DFT results

KCu$_2$NbSe$_4$ (No. 40) / HSE06 with spin-orbit coupling / HSE06 spin splitting at the conduction band minimum: 1 meV / bandgap calculated using HSE06 with SOC: 2.26 eV / HSE06 spin splitting at the valence band maximum: 0.000 meV / HSE06 linear spin-splitting constant α$_{VBM}$: 0.04 eV Å / offset of the smallest direct gap above the band gap from the HSE06 hybrid functional with spin-orbit interaction: 0.01 eV / HSE06 VBM valley splitting: 0.000 meV
Ca$_4$SbAsO (No. 107) / HSE06 with spin-orbit coupling / HSE06 spin splitting at the conduction band minimum: 0.000 meV / bandgap calculated using HSE06 with SOC: 1.63 eV / HSE06 spin splitting at the valence band maximum: 0.000 meV / HSE06 valence-band split-off gap Δ$_{so}$: 0.443 eV / HSE06 linear spin-splitting constant α$_{VBM}$: 0.00 eV Å / HSE06 k-linear spin-splitting coefficient at the CBM: 0.00 eV Å